Calculated properties

Calculations on orthorhombic Sn2NiCu2Ag3 (space group Pmm2, #25) (-2.25% biaxial strain in (001), no Poisson relaxation) with r²SCAN (remark: doubtful) yield a longest distance from Cu to its first shell of neighbours of 3.037 Å.
With PBE+D3(BJ), we obtain for monoclinic CuC5N3H4S (space group P2_1, #4) (under biaxial strain of +0.5% in the (001) plane) a longest distance from Cu to its first shell of neighbours of 1.989 Å and a strain normal to the (001) plane of -0.596 %.
With PBE+D3(BJ), we obtain for copper(I) bromide-IV (space group P4/nmm, #129) (+2.25% biaxial strain in (001), no Poisson relaxation) a longest distance from Cu to its first shell of neighbours of 2.745 Å.
Calculations on Ni2CuSn (space group Ama2) (-2.4% biaxial strain in the (001) plane) with GGA-PBEsol yield a longest distance from Cu to its first shell of neighbours of 2.871 Å and a strain normal to the (001) plane of 2.802 %.
Calculations on AgCuAl2 (space group P2/m) (+1.2% biaxial strain in the (001) plane) with GGA-PBE yield a longest distance from Cu to its first shell of neighbours of 2.934 Å and a strain normal to the (001) plane of -1.440 %.
With GGA-PBEsol, we obtain for monoclinic Cu5Ni2 (space group C2/m, #12) (under biaxial strain of +3.6% in the (001) plane) a longest distance from Cu to its first shell of neighbours of 2.630 Å and a strain normal to the (001) plane of -4.441 %.
Calculations on monoclinic Cu7AgO4 (space group P2/m, #10) (under biaxial strain of +0.75% in the (010) plane) with GGA-PBEsol yield a longest distance from Cu to its first shell of neighbours of 1.853 Å and a strain normal to the (010) plane of -1.313 %.
With GGA-PBE, we obtain for orthorhombic CuCoSi2 (space group Pmn2_1, #31) (under biaxial strain of -0.75% in the (100) plane) a longest distance from Cu to its first shell of neighbours of 2.720 Å.
With GGA-PBEsol, we obtain for orthorhombic Cu2Mn2GeSb (space group Pmm2, #25) a longest distance from Cu to its first shell of neighbours of 2.755 Å.
Calculations on monoclinic Cu5In3O4 (space group Cm, #8) (P = 4.5 GPa) with r²SCAN yield a longest distance from Cu to its first shell of neighbours of 1.871 Å and a change in volume of -5.304 %.
With GGA-PBE, we obtain for monoclinic Al2Cu2SbPCl2 (space group C2, #5) (under biaxial strain of -1.6% in the (100) plane) a longest distance from Cu to its first shell of neighbours of 2.176 Å and a strain normal to the (100) plane of 1.689 %.
With r²SCAN, we obtain for monoclinic SnCu2Ag (space group Pm, #6) (ε_[001] = +2.4%, uniaxial) a longest distance from Cu to its first shell of neighbours of 3.350 Å and a mean transverse strain of -0.807 %.
With DFT-LDA, we obtain for orthorhombic CFTS (space group Fmm2, #42) a longest distance from Cu to its first shell of neighbours of 2.249 Å.
With GGA-PBEsol, we obtain for orthorhombic Sn2NiCu5 (space group Amm2, #38) (P = 5 GPa) a longest distance from Cu to its first shell of neighbours of 2.867 Å and a change in volume of -3.299 %.
With GGA-PBEsol, we obtain for AgCuSnSe3 (space group Cm) (-0.75% uniaxial strain along [100]) a longest distance from Cu to its first shell of neighbours of 2.417 Å and a mean transverse strain of 0.238 %.
With GGA-PBEsol, we obtain for orthorhombic Cu2LiNaSe2 (space group Immm, #71) (under biaxial strain of -2% in the (001) plane) a longest distance from Cu to its first shell of neighbours of 2.257 Å and a strain normal to the (001) plane of 1.938 %.
Calculations on monoclinic copper thiophosphate (space group Pm, #6) (under biaxial strain of -1.6% in the (001) plane) with r²SCAN yield a longest distance from Cu to its first shell of neighbours of 2.356 Å and a strain normal to the (001) plane of 1.505 %.
With GGA-PBEsol, we obtain for orthorhombic TaCu3As2I2 (space group Cmm2, #35) (under biaxial strain of +1.5% in the (010) plane) (remark: doubtful) a longest distance from Cu to its first shell of neighbours of 3.111 Å.
Calculations on lautite (CuAsS) (space group Pnma) (+2% biaxial strain in the (001) plane) with r²SCAN yield a longest distance from Cu to its first shell of neighbours of 2.395 Å and a strain normal to the (001) plane of -2.256 %.
Calculations on CoNiCu2 (space group Pmm2) with GGA-PBE yield a longest distance from Cu to its first shell of neighbours of 2.640 Å.
With GGA-PBEsol, we obtain for orthorhombic Cu3Rh (space group Cmme, #67) (P = 2 GPa) a longest distance from Cu to its first shell of neighbours of 3.084 Å and a change in volume of -1.064 %.
Calculations on PtAgCuAl (space group Pmmm) (+3.6% uniaxial strain along [001]) with GGA-PBE yield a longest distance from Cu to its first shell of neighbours of 2.917 Å and a mean transverse strain of -1.117 %.
Calculations on orthorhombic NiCuRu2 (space group Pmmm, #47) (under biaxial strain of +1.5% in the (001) plane) with GGA-PBEsol yield a longest distance from Cu to its first shell of neighbours of 2.622 Å and a strain normal to the (001) plane of -1.964 %.
Calculations on orthorhombic CuLa4LiO8 (space group Cmmm, #65) (ε_[100] = +2.4%, uniaxial) with DFT-LDA yield a longest distance from Cu to its first shell of neighbours of 1.802 Å and a mean transverse strain of -0.676 %.
With GGA-PBEsol, we obtain for orthorhombic GaAlCu6 (space group Pmm2, #25) (P = 10 GPa) a longest distance from Cu to its first shell of neighbours of 2.537 Å and a change in volume of -5.597 %.
Calculations on monoclinic Cu2H2OS (space group Pm, #6) with GGA-PBE yield a longest distance from Cu to its first shell of neighbours of 2.605 Å.
With GGA-PBEsol, we obtain for orthorhombic CuAg2Co (space group Ama2, #40) (ε_[010] = +2%, uniaxial) a longest distance from Cu to its first shell of neighbours of 3.065 Å and a mean transverse strain of -0.693 %.
With GGA-PBEsol, we obtain for monoclinic AlCu2Ni (space group P2/m, #10) (under biaxial strain of +3.6% in the (010) plane) a longest distance from Cu to its first shell of neighbours of 2.688 Å and a strain normal to the (010) plane of -3.388 %.
Calculations on orthorhombic copper(II) selenide (space group Cmcm, #63) (ε_[001] = +1.5%, uniaxial) with r²SCAN yield a longest distance from Cu to its first shell of neighbours of 2.491 Å and a mean transverse strain of -0.172 %.
With GGA-PBEsol, we obtain for orthorhombic Cu2CsBr3 (space group Cmcm, #63) a longest distance from Cu to its first shell of neighbours of 2.613 Å.
Calculations on orthorhombic Sn2CuAg5 (space group Pmm2, #25) (ε_[100] = -3%, uniaxial) with GGA-PBEsol yield a longest distance from Cu to its first shell of neighbours of 3.049 Å and a mean transverse strain of 1.292 %.
Calculations on CuMnO2 (space group P-1) (-1.5% uniaxial strain along [001]) with GGA-PBE yield a longest distance from Cu to its first shell of neighbours of 1.841 Å and a mean transverse strain of 0.646 %.